- Sb substituting for Cu at the Σ5 (210)[001] symmetric tilt grain boundary in fcc Cu, one Sb atom per 0.14 nm² of boundary, pulled along its normal at 0 K with the lateral lattice held, 30-site bicrystal 3.6 Å across at its narrowest with boundaries 12 Å apart, strain counted from the clean bicrystal's length, tension positive: RPBE normal stress under 18% tensile strain 10.6 GPa, normal stress under 19.5% tensile strain 11.1 GPa
- Ni substituting for W at the Σ9 (114)[1-10] symmetric tilt grain boundary in bcc W, GB doped with 1 Ni per 0.21 nm², tension along z (GB normal) at 0 K, ε_xx = ε_yy = 0, 34-site bicrystal, min. width 4.5 Å, inter-GB distance 13 Å, ε_zz referred to the undoped bicrystal length, σ_zz > 0 for tension: DFT-PBEsol (remark: not fully relaxed) normal stress under 9.75% tensile strain 21.2 GPa, normal stress under 10.5% tensile strain 21.9 GPa, normal stress under 12% tensile strain 20.8 GPa
- Re substituting for Mo at the Σ3 (111)[1-10] symmetric tilt grain boundary in bcc Mo, GB doped with 1 Re per 0.17 nm², tension along z (GB normal) at 0 K, ε_xx = ε_yy = 0, 30-site bicrystal, min. width 4.5 Å, inter-GB distance 14 Å, ε_zz referred to the undoped bicrystal length, σ_zz > 0 for tension: DFT-PBEsol (remark: not fully relaxed) normal stress under 18.75% tensile strain 24.0 GPa, normal stress under 19.5% tensile strain 24.2 GPa, normal stress under 21% tensile strain 26.2 GPa